First-principles data

compound & symmetry & theory & shear modulus [GPa] & Young's modulus E [GPa] \\
\hline
Ge$_{6}$SbSc$_{3}$Te$_{12}$ & #2 & r2SCAN+rVV10 & 28 & 67 \\
SSi$_{3}$TaZr & #63 & r²SCAN & 89 & 223 \\